Computed values

| formula | symmetry | method | remark | maximum zone-center phonon frequency (no LO-TO splitting) [cm^-1] |
|---|---|---|---|---|
| PdNiGeSi | Pmn21 | PET-OMat-S (machine-learned potential) | without LO-TO splitting | 327 |
| Nb3V4Sn2 | #164 | PET-MAD-S 1.6 (machine-learned potential) | without LO-TO splitting | 266 |
| TiTa2Nb6 | C2/m | PBEsol | without LO-TO splitting | 207 |
| BaZnAl2 | R-3m | PBEsol | without LO-TO splitting | 255 |
| Au5Ga2Ge2 | #12 | PET-OMAD-S (machine-learned potential) | without LO-TO splitting | 213 |
| SrTl2O2 | R-3m | MACE-MPA-0+D3(BJ) (machine-learned potential) | without LO-TO splitting | 397 |
| Zr4Sn2CN | #164 | PET-OMAD-S (machine-learned potential) | without LO-TO splitting | 583 |
| Ag2AsS3 | #44 | PBEsol | without LO-TO splitting | 359 |
| Na3LaCl6 | R-3 | PBEsol | without LO-TO splitting | 254 |
| Sn2Te2Se | #166 | LDA | without LO-TO splitting | 173 |
| BeCdSSe | #156 | PBEsol | without LO-TO splitting | 514 |
| MgBeZn2Te4 | #156 | PBEsol | without LO-TO splitting | 458 |
| Mg4Pd2GaAl | #187 | PET-OMAD-S (machine-learned potential) | without LO-TO splitting | 313 |
| Mn2FeCo | I-4m2 | PBEsol | doubtful; without LO-TO splitting | 272 |
| TaNbCrRu | P4mm | MACE-MPA-0 (machine-learned potential) | without LO-TO splitting | 244 |
| SnSi3C | #44 | PBEsol | without LO-TO splitting | 560 |
| Ni2CuIn2 | #156 | PBEsol | without LO-TO splitting | 258 |
| V4Mo | R-3m | PET-MAD-S 1.6 (machine-learned potential) | without LO-TO splitting | 242 |
| Nb3Ru4Cu | #139 | PBEsol | without LO-TO splitting | 267 |
| Zr3Rh2PdAl3 | #189 | MACE-MPA-0 (machine-learned potential) | without LO-TO splitting | 305 |
| L12 VPd3 | - | PET-OMat-S (machine-learned potential) | without LO-TO splitting | 207 |
| In3Ga2As3Sb2 | Imm2 | PET-MAD-S 1.6 (machine-learned potential) | without LO-TO splitting | 243 |
| Fe2GeSi | #123 | PET-OMat-S (machine-learned potential) | without LO-TO splitting | 414 |
| Nb6Mo | #12 | PET-OMAD-S (machine-learned potential) | without LO-TO splitting | 212 |